Formula & Theory & Intra-adsorbate Mo–Br bond length [Å] & Longest Mo–O bond in the adsorbed species [Å] \\
\hline
adsorbed MoO₂Br on Si-terminated Mo₃Si(110) & rev-vdW-DF2 & 2.71 & 2.03 \\